Task: estimate the PBEsol+SOC result for Co4AlSi3 (space group Im-3m).
Answer: density of electronic states g(E) within roughly 0.4 eV on either side of the Fermi level 0.559 states/eV per atom, largest on-site spin moment 0.651 μB and max. abs. orbital moment on a single atom 0.018 μB

Q: What does HSE06+D3(BJ) give for ZrPtSe2Te2 (space group Pm)?
A: The density of electronic states g(E) within roughly 0.4 eV on either side of the Fermi level is 0.102 states/eV per atom.

Task: estimate the r2SCAN result for ScZrSi2As2 (space group P4mm).
Answer: density of electronic states g(E) within roughly 0.4 eV on either side of the Fermi level 0.489 states/eV per atom and maximum phonon frequency at Γ (simulation cell) 308.3 1/cm

Task: estimate the PBEsol result for Ti2Mn2Al3Ga (space group I4mm).
Answer: density of electronic states g(E) within roughly 0.4 eV on either side of the Fermi level 0.722 states/eV per atom, spin polarisation in the vicinity of the Fermi level -15.53 %, Hill shear modulus 79.71 GPa, Hill-averaged Young's modulus 198.9 GPa, maximum phonon frequency at Γ (simulation cell) 346.7 1/cm and largest on-site spin moment 2.311 μB

Task: estimate the PBEsol result for Hf4TaNbC6 (space group C2/m).
Answer: density of electronic states g(E) within roughly 0.4 eV on either side of the Fermi level 0.247 states/eV per atom, Hill shear modulus 208.9 GPa, Hill-averaged Young's modulus 500.9 GPa, isotropic Poisson ratio (VRH) 0.199, polycrystalline longitudinal sound velocity 6.675 km s⁻¹ and isotropic aggregate VS 4.094 km s⁻¹

Task: estimate the LDA result for Mo2Pt2Se7Te (space group P3m1).
Answer: density of electronic states g(E) within roughly 0.4 eV on either side of the Fermi level 0.548 states/eV per atom

Task: estimate the optPBE-vdW result for Zn4InHg3Al4 (space group I4mm) (remark: doubtful).
Answer: density of electronic states g(E) within roughly 0.4 eV on either side of the Fermi level 0.347 states/eV per atom

Q: What does r2SCAN give for Rh4NiIrAl6 (space group I4/mmm)?
A: The density of electronic states g(E) within roughly 0.4 eV on either side of the Fermi level is 0.370 states/eV per atom.